First-principles data

Within DFT-PBEsol, RbAg3TeSe (space group P3m1) is found to have a single-crystal elastic constant C13 of 9.70 GPa, a single-crystal elastic constant C33 of 10.91 GPa, a single-crystal elastic constant C44 of 11.22 GPa, a ν_H of 0.248, a polycrystalline longitudinal elastic wave velocity v_l of 2.127 km/s and an aggregate shear-wave velocity V_S of 1.231 km/s.
PtAuIn2 (space group P-3m1) was studied in DFT-HSE06, where its single-crystal elastic constant C13 equals 67.67 GPa, its single-crystal elastic constant C33 equals 239.2 GPa, its single-crystal elastic constant C44 equals 32.87 GPa and its ν_H equals 0.404.
Within DFT-PBEsol, NaScS2 (space group P-3m1) is found to have a single-crystal elastic constant C13 of 21.31 GPa, a single-crystal elastic constant C33 of 102.7 GPa, a single-crystal elastic constant C44 of 24.74 GPa, a ν_H of 0.245, a polycrystalline longitudinal elastic wave velocity v_l of 6.021 km/s and an aggregate shear-wave velocity V_S of 3.501 km/s.
Be3Mg5S6Se2 (space group P3m1) was studied in DFT-PBEsol, where its single-crystal elastic constant C13 equals 40.87 GPa, its single-crystal elastic constant C33 equals 135.7 GPa, its single-crystal elastic constant C44 equals 12.60 GPa, its ν_H equals 0.353, its polycrystalline longitudinal elastic wave velocity v_l equals 5.939 km/s and its aggregate shear-wave velocity V_S equals 2.830 km/s.
Within DFT-PBEsol, CsMg4Sb3 (space group P4/mmm) is found to have a single-crystal elastic constant C13 of 10.90 GPa, a single-crystal elastic constant C33 of 31.63 GPa, a single-crystal elastic constant C44 of 11.35 GPa, a ν_H of 0.227, a polycrystalline longitudinal elastic wave velocity v_l of 3.321 km/s and an aggregate shear-wave velocity V_S of 1.974 km/s.
ordered Ba0.5Sr0.5CdOS (space group P3m1) was studied in DFT-PBEsol, where its single-crystal elastic constant C13 equals 44.94 GPa, its single-crystal elastic constant C33 equals 71.22 GPa, its single-crystal elastic constant C44 equals 25.32 GPa, its ν_H equals 0.329, its polycrystalline longitudinal elastic wave velocity v_l equals 4.205 km/s and its aggregate shear-wave velocity V_S equals 2.121 km/s.
Within HSE03+SOC, K5AuO2Te (space group P4/mmm) is found to have a single-crystal elastic constant C13 of 15.28 GPa, a single-crystal elastic constant C33 of 53.30 GPa, a single-crystal elastic constant C44 of 8.16 GPa, a ν_H of 0.293, a polycrystalline longitudinal elastic wave velocity v_l of 3.395 km/s and an aggregate shear-wave velocity V_S of 1.838 km/s.
Ba2ZnGa (space group P4/mmm) was studied in DFT-PBEsol, where its single-crystal elastic constant C13 equals 18.16 GPa, its single-crystal elastic constant C33 equals 42.49 GPa, its single-crystal elastic constant C44 equals 23.60 GPa, its Drude plasma energy ħω_p averaged over directions equals 3.938 eV, its free-carrier plasma energy in the ab plane equals 3.643 eV and its c-axis unscreened plasma energy equals 4.470 eV.